Simulation summary

Within HISS, interstitial O near the interface of Al2O3 on cation-terminated In0.5Ga0.5As(001) (0.7 Å into the In0.5Ga0.5As from interface 2, the lower cation-terminated (001) face of In0.5Ga0.5As against Al2O3, bonded to 1 As + 1 In at charge +2, bonded to 1 Al + 1 Ga + 1 In at charge -2) (remark: one site in one model; one charge is only metastable; includes a wider rearrangement of the stack; the defect moves or rebonds away from this site; not converged with the cell's size; its depth differs with its charge; the same calculation in HSE06 missed its lab check) is found to have a 0/-1 trap level above the In0.5Ga0.5As valence band edge of 1.23 eV.